A N substitutional on O (N(O)) in hafnium oxide HfO₂ [Pca2₁] (charge +3, at a 3-fold site of O, C1 symmetry, local vibrational mode: the highest of 2, mainly a stretch of O-N) was studied in r2SCAN, where its fractional contribution of the defect's nitrogen atom to the kinetic energy of the mode equals 0.62, its fraction of the mode's kinetic energy on one O atom 1.45 Å from the defect N atom equals 0.27 and its fraction of the mode's kinetic energy on one O atom 1.46 Å from the defect N atom equals 0.10.